First-principles data

| formula | space group | theory | a [angstrom] | c-axis lattice parameter [angstrom] | calculated density [g/cm^3] | mean NN distance [angstrom] |
|---|---|---|---|---|---|---|
| CoGa2 | P4/mmm | r²SCAN | 4.084 | 2.627 | 7.518 | 2.428 |